r2SCAN+rVV10 predicts that the etch step H(g) → H (on the site's own Si), with the surface's Ge-Si parted (the first reaction of H• near the Si-Si dimer bond of (*Ge)(*Si)(*SiH)SiH; Ge in place of one of the site's Si neighbours) on Si(100)-(2×1), with one H on each dimer atom (1.18 nm² cell) has a zero-point correction to the reaction energy (from the separated reactants to the product) of 0.20 eV.